Calculated properties

Task: estimate the r2SCAN meta-GGA result for CaCl₂F₈ in P4/nbm.
Answer: E_f -1.59 eV per atom

Task: estimate the r2SCAN+rVV10 result for K₂NbOBr₅ in Imm2.
Answer: E_f -1.73 eV per atom

Task: estimate the r2SCAN+rVV10 result for Ra₃SiO in Pnma.
Answer: E_f -1.25 eV per atom

Task: estimate the r2SCAN meta-GGA result for TcRu₂RhB₆ in P6̄m2.
Answer: E_f -0.38 eV per atom

Task: estimate the r2SCAN meta-GGA result for Li5BaF7 in P31c.
Answer: E_f -3.35 eV per atom

Task: estimate the r2SCAN meta-GGA result for Sc₂TcAu in P4/mmm.
Answer: E_f -0.59 eV per atom

When NaReO4 (I41/a) is measured, the formation enthalpy is -1042 kJ/mol (298.15 K).
Q: What does r2SCAN meta-GGA give for NaReO₄ in I4̄2m?
A: The E_f is -1.91 eV per atom.

Task: estimate the r2SCAN+rVV10 result for CdBeGeSe₄ in I4̄.
Answer: E_f -0.59 eV per atom